Computed values

r2SCAN with HSE06 band edges run on magnesium aluminate spinel [Fd-3m], Au interstitial defect, in the growth that favours it most, with chemical potentials relative to the elements of 0 eV for Au (remark: a lower state may be missing; an unsure finite-size correction; not checked against measurements) finished: formation energy with Fermi level at valence band top (charge +5) = 0.10 eV, formation energy with Fermi level at valence band top (charge +4) = 0.25 eV, formation energy with Fermi level at valence band top (charge +3) = 1.02 eV
r2SCAN with HSE06 band edges + a polaron self-interaction correction run on rhombohedral barium titanate, Ta atom occupying a Ba lattice site, in the growth that favours it most, with chemical potentials relative to the elements of -0.69 eV for Ta and -2.32 eV for Ba (remark: not checked against measurements) finished: formation energy with Fermi level at valence band top (charge +2) = -3.33 eV
r2SCAN with HSE06 band edges + a hydrogenic model with r2SCAN's band mass run on ordered Ga0.25Al0.75P [P-43m], Ge atom occupying an Al lattice site, an ordered alloy, in the growth that favours it most, with chemical potentials relative to the elements of 0 eV for Ge and -1.45 eV for Al (remark: not checked against measurements) finished: formation energy with Fermi level at valence band top (charge 0) = 0.99 eV